Within DD-PBE0 on HSE06 geometries, Ga on Zr's site in monoclinic ZrO2 in P21/c (charge +1, spin 1, about C1 symmetry, nucleus: O with 1 Ga at 2.13 Å and 2 Zr at 2.28 to 2.36 Å, with the most spin) (remark: a lower, rearranged state exists) is found to have an isotropic ¹⁷O HFCC of -21.9 MHz, a ¹⁷O anisotropic hfi parameter (A∥ − a)/2 of -63.2 MHz, an e²qQ/h for ¹⁷O of -14.1 MHz and a ∫(ρ↑ − ρ↓) dV over the atom's Voronoi cell of 0.874 electrons.

A pair made of aluminum-site magnesium and aluminum-site carbon in corundum (Al$_2$O$_3$) (charge +1, spin 1/2, about C1 symmetry, nucleus: O with 4 Al at 1.87 to 2.02 Å, 2.49 Å from the atom with the most spin) was studied in r2SCAN on HSE06 geometries (remark: in a test radical the isotropic part was over 25% off the all-electron value), where its isotropic ¹⁷O HFCC equals -23.3 MHz and its ¹⁷O anisotropic hfi parameter (A∥ − a)/2 equals -22.2 MHz.

Within DD-PBE0 on HSE06 geometries, a pair made of oxygen-site fluorine and titanium-site aluminum in anatase TiO$_2$ (charge +1, spin 1/2, about C1 symmetry, nucleus: O with 1 Al at 1.84 Å and 2 Ti at 1.90 to 1.98 Å, 2.65 Å from the atom with the most spin) (remark: a lower, rearranged state exists) is found to have an isotropic ¹⁷O HFCC of -8.69 MHz, a ¹⁷O anisotropic hfi parameter (A∥ − a)/2 of -8.07 MHz, an e²qQ/h for ¹⁷O of -1.11 MHz and a ∫(ρ↑ − ρ↓) dV over the atom's Voronoi cell of 0.047 electrons.

Within HSE06, Zr on Hf's site next to interstitial N in monoclinic HfO2 in P21/c (charge +2, spin 1/2, about C1 symmetry, nucleus: O with 3 Hf at 2.08 to 2.26 Å and 1 Zr at 2.20 Å, 2.42 Å from the atom with the most spin) is found to have an isotropic ¹⁷O HFCC of -12.7 MHz, a ¹⁷O anisotropic hfi parameter (A∥ − a)/2 of -3.54 MHz, an e²qQ/h for ¹⁷O of -1.15 MHz, an asymmetry parameter η of 0.42, a ∫(ρ↑ − ρ↓) dV over the atom's Voronoi cell of 0.019 electrons and a spin-up minus spin-down s occupation in the atom's PAW sphere of 0.002 electrons.